Task: estimate the DFT-LDA result for Zr8C4O (P-4m2).
Answer: average DOS within approximately ±0.4 eV of the Fermi level 0.550 states/eV per atom

Q: What does rigid-ion Morse (force field) give for Sn2Zn2SiGeO10 (C2)?
A: The Γ-point frequency of the computational cell's topmost phonon branch is 933.4 1/cm and the energy of mixing ΔE_mix (reference states: ZnSnGeO5 and ZnSnSiO5, both in space group C2/c) is 3.984 meV atom⁻¹.

Task: estimate the PET-OMat-S (machine-learned potential) result for Co2NiCu2 (R-3m).
Answer: cell volume per atom 11 A^3/atom

Q: What does r2SCAN meta-GGA give for Cd_Zn (4-fold site) in GaZn3Ca2Ge4 (C222) (sublattice concentration 1/9)?
A: The ΔE_sub is 0.3 eV.

Task: estimate the DFT (PBEsol) result for a (010)-oriented film of AgFeY3 (slab thickness of about 8 Å, indexed in the ordered cell, Ag atoms nearest the surface replaced with Zn).
Answer: average distance from each atom to its closest neighbor 2.592 Å, vertical distance between the top and bottom atoms 5.821 Å and nearest-neighbor distance between a substituted site and the rest of the film 2.903 Å

Q: What does DFT (PBEsol) give for Zr_Y (site 1 of 3) in AgY5 (P4/mmm) (sublattice concentration 1/20)?
A: The ΔE_sub is 0.3 eV.

Q: What does PET-OMat-S (machine-learned potential) give for Sb substituting for Fe (next to 8 Fe) in Fe3Ge (Fm-3m) (1 in 24)?
A: The ΔE_sub is 1.9 eV.

As measured, HgTl2SiTe4 (I-42m) has a = 8.393, c = 7.04 Å (tetragonal).
Task: estimate the r2SCAN meta-GGA result for HgTl2SiTe4 (I-42m).
Answer: unit cell dimension a 8.552 Å and cell length c 7.154 Å

Task: estimate the DFT (PBEsol) result for CuAg2NiO4 (P2/m).
Answer: unit cell dimension a 5.217 Å, lattice parameter b 2.883 Å and cell length c 6.279 Å

Q: What does DFT (PBEsol) give for neutral Va_Ta (site 1 of 2) in CrMo3Ta2C6 (P3m1) (48-atom supercell)?
A: The average DOS within approximately ±0.4 eV of the Fermi level is 0.401 states/eV per atom.

Task: estimate the r2SCAN meta-GGA result for MgCu4P2 (P42/mnm).
Answer: average DOS within approximately ±0.4 eV of the Fermi level 0.142 states/eV per atom

Q: What does DFT (PBEsol) give for N_O (next to 1 W) in MoWBa2O8 (I-4) (sublattice concentration 1/16)?
A: The theoretical widest band gap in the vicinity of the Fermi level is 2.771 eV and the theoretical energy gap between occupied and unoccupied states is 0.339 eV.

Task: estimate the r2SCAN meta-GGA result for Te_V in wolframite-type indium orthovanadate (P2/c) (sublattice concentration 1/4).
Answer: net μ_spin per cell 1 Bohr magnetons and largest local magnetic moment (spin contribution) 0.331 Bohr magnetons

Task: estimate the HSE06 hybrid DFT result for a GaNb4Sb2(101) slab (I4/mcm) (thickness t = 11.2 Å) (remark: doubtful: it includes the strain energy of another functional's geometry).
Answer: surface energy γ 1.9 J m-2

Q: What does HSE06 hybrid DFT give for Sb substituting for Si in Gd2SiO5 (P21/c) (1 in 4)?
A: The theoretical energy gap between occupied and unoccupied states is 1.672 eV, the net μ_spin per cell is 57 Bohr magnetons and the largest local magnetic moment (spin contribution) is 6.935 Bohr magnetons.

Q: What does DFT (PBEsol) give for neutral Va_N (site 1 of 2) in Hf8C2N3 (C2/m) (26-atom supercell, elemental reference states)?
A: The energy of formation is 3.6 eV.

Task: estimate the rev-vdW-DF2 result for an atomically thin sheet of Ti2ZrSe6 (C2/m) (number of layers: 2).
Answer: work function Φ 5.6 eV

Q: What does r2SCAN+rVV10 give for As_Te (site 2 of 4) in VW3S4Te4 (P3m1) (sublattice concentration 1/16)?
A: The ΔE_sub is 0.3 eV.

Task: estimate the r2SCAN meta-GGA result for the (110) surface of Sc4ZrNi5 (P4/mmm) (6.6 Å film).
Answer: average distance from each atom to its closest neighbor 2.620 Å, height difference between the highest and lowest nuclei in the film 4.600 Å and smallest interatomic separation 2.511 Å

Task: estimate the DFT (PBEsol) result for a (010) film of TiRh2 (about 12 Å thick).
Answer: unit cell dimension a 3.714 Å, lattice parameter b 3.820 Å, average distance from each atom to its closest neighbor 2.612 Å and vertical distance between the top and bottom atoms 9.779 Å

Q: What does r2SCAN meta-GGA give for Rh4YGe2 (P42/mnm)?
A: The E_f is -0.7 eV per atom.

Task: estimate the SG4 result for neutral Va_Na (site 1 of 2) in C14 Laves phase BaNa2 (36-atom supercell).
Answer: average DOS within approximately ±0.4 eV of the Fermi level 0.885 states/eV per atom

Task: estimate the HLE17 result for a (11-20)-oriented film of SnAuAs (approximately 8 Å thick, indexed in the unit cell of the ordered structure).
Answer: work function Φ 5.3 eV

Q: What does DFT (PBEsol) give for a NbAlCN(11-20) slab (P3m1) (thickness t = 6.4 Å)?
A: The theoretical direct band gap is 0.210 eV.

Task: estimate the DFT-LDA result for A15 Nb3Ge (Pm-3n).
Answer: E_f -0.3 eV per atom

Task: estimate the r2SCAN+rVV10 result for neutral Va_Al (site 1 of 2) in Al3MnV12 (Pmmm) (32-atom supercell).
Answer: average DOS within approximately ±0.4 eV of the Fermi level 1.128 states/eV per atom

Task: estimate the DFT (PBEsol) result for a MoDyB4(010) slab (Pbam) (thickness t = 11.6 Å).
Answer: average distance from each atom to its closest neighbor 1.966 Å, height difference between the highest and lowest nuclei in the film 10.01 Å and smallest interatomic separation 1.685 Å

Q: What does sX-LDA give for the (100) surface of RbKMgH4 (I4mm) (6.1 Å film)?
A: The theoretical direct band gap is 2.781 eV.

Task: estimate the PBEsol+DMFT result for CaMnIrO4 (P2/m).
Answer: largest paramagnetic-state d-shell local moment at long times 3.916 Bohr magnetons and instantaneous d-shell moment (maximum over sites) 3.985 Bohr magnetons

Q: What does TM give for the (110) surface of NbIr8 (I4/mmm) (11.6 Å film)?
A: The average DOS within approximately ±0.2 eV of the Fermi level is 1.126 states/eV per atom.

Q: What does HSE06 hybrid DFT give for a (001)-oriented film of Pd5V4 (thickness t ≈ 7 Å)?
A: The average DOS within approximately ±0.2 eV of the Fermi level is 0.544 states/eV per atom.

Q: What does BEEF-vdW give for neutral As_S in Cu3AsS4 (P-43m) (32-atom supercell, elemental reference states) (remark: doubtful: it includes the strain energy of another functional's geometry)?
A: The energy of formation is 1.2 eV.